First-principles data

Within r²SCAN+rVV10, TeSe2 [#164] (remark: has imaginary modes; may be too low, without LO-TO splitting) is found to have a maximum phonon frequency of 228 cm^-1. Within r²SCAN+U, orthorhombic CaVO3 [Pnma] is found to have a maximum phonon frequency of 775 cm^-1, a phonon band centre of 348 cm^-1, a Debye temperature from the mean phonon frequency of 669 K, a largest phonon band gap of 96 cm^-1, a zero-point energy (ZPE) of 64.8 meV per atom and a specific heat at constant volume at 298 K of 0.699 J/g·K. When it is measured, the Debye temperature is 368 K.